DFT results

HSE gives monoclinic HfVO4(100) [C2/m] (6.0 Å thick) a calculated energy band gap of 3.10 eV.
optPBE-vdW gives neutral P on the As site (PAs) (next to 2 Al and 2 In) in monoclinic In5AlP4As2 [Pm] (supercell size: 24 atoms, reference: pure elements) (remark: doubtful: it includes the strain energy of another functional's geometry) a defect formation enthalpy ΔH_f of -0.20 eV.
BLYP predicts that Ga substituting for Sn (GaSn) in hexagonal Hf6MnSn2 [P-62m] (1 out of 6) has a density of states within about 0.4 eV of the Fermi energy of 0.924 states/eV per atom.
r²SCAN predicts that Zn substituting for In (next to 3 P and 1 Sb) in In2GaP2Sb [Cm] (1 in 12) has a lattice constant a of 13.99 Å, a unit-cell parameter b of 4.103 Å, a unit-cell parameter c of 6.020 Å, a mean dopant-site bond length (CN = 4) of 2.466 Å and a relative change in volume per atom of -1.718 %.
r²SCAN predicts that the (100) surface of rutile VO2 [P42/mnm] (9.1 Å film) has a WF of 5.97 eV. Measurements on VO2 (P21/c) find a work function of 4.81 eV.
HSE06+D3(BJ) predicts that a nanosheet of rhombohedral NpO2F2 [R-3m] (3-layer slab) has a conduction band minimum below the vacuum level of 6.06 eV.
BEEF-vdW predicts that tetragonal Rb2PdH4(100) [P42/mnm] (11.6 Å thick) (remark: doubtful: it includes the strain energy of another functional's geometry) has a surface energy σ of 0.24 J m⁻².
GGA-PBEsol predicts that trigonal HfNbInC [P-3m1] has a formation energy from the elements of -0.64 eV atom⁻¹.
r²SCAN gives the (110) surface of Ta3VW4 [P4/mmm] (9.0 Å film) a surface energy σ of 3.04 J m⁻².
vdW-DF3-opt1 gives the (010) surface of V3C2 [Cmcm] (18.6 Å film) (remark: doubtful: it includes the strain energy of another functional's geometry) a surface energy σ of 4.14 J m⁻².
GGA-PBEsol gives tetragonal Mg2NiAg(110) [P4/mmm] (15.2 Å thick) a density of states within about 0.2 eV of the Fermi energy of 0.495 states/eV per atom.
GGA-PBEsol gives cubic Ti2MoCu(110) [Fm-3m] (8.7 Å thick) a surface energy σ of 2.31 J m⁻².
MVS gives the (101) surface of WMo4Si3 [I4/mcm] (4.4 Å film) a WF of 4.57 eV.
HSE gives hexagonal LiCaSn(11-20) [P-6m2] (4.9 Å thick) (remark: doubtful: it includes the strain energy of another functional's geometry) a surface energy σ of 0.71 J m⁻².
HSEsol predicts that orthorhombic Li2CdGeS4(110) [Pmn21] (10.2 Å thick) has a conduction band minimum below the vacuum level of 2.93 eV.
DFT-LDA gives monoclinic VMoAs4(010) [Cm] (6.5 Å thick) a density of states within about 0.2 eV of the Fermi energy of 0.474 states/eV per atom.
HSE06+D3(BJ) gives a neutral S vacancy (VS) (site 2 of 4) in monoclinic Pt2S2SeTe [Cm] (calculated in a cell of 36 atoms) a density of states within about 0.4 eV of the Fermi energy of 0.154 states/eV per atom.
HSE12 gives monoclinic Ga5P4Sb(010) [Cm] (7.9 Å thick) a calculated smallest direct gap of 2.271 eV.
GGA-PBEsol gives a (110) thin film of Ca5ZnIn4 (thickness ~8 Å, Al replacing the outermost In atoms) a density of states within about 0.2 eV of the Fermi energy of 0.781 states/eV per atom.
EV93 gives monoclinic Cd3ZnS3Te(010) [Cm] (10.3 Å thick) an ionisation energy of 5.35 eV.
optB88-vdW predicts that monoclinic Sr3Cu2Ga7 [C2/m] has a calculated energy band gap of 0.00 eV.
rVV10 gives triclinic Ge2SbS3 [P-1] a density of states within about 0.4 eV of the Fermi energy of 0.208 states/eV per atom.
HSE predicts that orthorhombic PtAu5(010) [Cmmm] (17.9 Å thick) (remark: doubtful: the k-mesh, or the interpolation on it, may be too coarse) has a density of states within about 0.2 eV of the Fermi energy of 0.225 states/eV per atom.
PET-OMat-S (machine-learned potential) predicts that Zn3SSeTe [Imm2] has a volume of 24.3 A^3/atom.